Computed values

PET-OMat-S (machine-learned potential) gives PdNiGeSi [#31] a bulk elastic modulus of 135 GPa.
r2SCAN gives HgZn3SeS3 [#25] a harmonic average of the effective mass of holes over crystal directions of 0.321 m₀ and a maximum zone-centre phonon frequency ω_max of the modelled cell of 323.1 cm^-1.
optB88-vdW gives Ti3Pt2Ga intermetallic [#123] a bulk elastic modulus of 165 GPa.
r2SCAN+SOC gives Cs2RbIr3S6 [Cm] (remark: doubtful: it includes the strain energy of another functional's geometry) a ΔE_mix vs. R3m CsIrS2 and R3m RbIrS2 of 3.480 meV per atom.
PBEsol+SOC gives BaIn2Ga2 intermetallic [#139] (+2.4% biaxial strain in the (110) plane) a near-Fermi-level density of states (DOS, window half-width ≈ 0.2 eV) of 0.300 states/eV per atom.
HSE06 predicts that Cu5Ag intermetallic [#187] (remark: doubtful) has a near-Fermi-level density of states (DOS, window half-width ≈ 0.2 eV) of 0.246 states/eV per atom.
r2SCAN predicts that YScZr intermetallic [#156] has a mean atomic volume of 27 Å³ per atom.
HSE03 predicts that Hg2Pb2AsP2Sb [#5] has a calculated electronic band gap of 0.0 eV.
PBEsol predicts that Ca2ScN3 (calcium scandium nitride) [#71] (remark: doubtful: a missing or small moment may come from starting with too little spin, or none) has a near-Fermi-level density of states (DOS, window half-width ≈ 0.2 eV) of 0.923 states/eV per atom, an orientationally averaged unscreened plasma frequency of 3.819 eV and a direction-averaged resistivity scaling figure of merit (ρ_0λ) of 10.02 10⁻¹⁶ Ω m².
PET-MAD-S 1.6 (machine-learned potential) predicts that K4H3F [I4/mmm] has a mean atomic volume of 21 Å³ per atom.
SevenNet-l3i5+D3(BJ) (machine-learned potential) predicts that BiRhI6 (bismuth rhodium iodide) [#5] (remark: without LO-TO splitting) has a maximum zone-center phonon frequency (no LO-TO splitting) of 163 cm^-1.
r2SCAN gives Y3AgZn2 [P-3m1] an E_form of -0.4 eV/atom.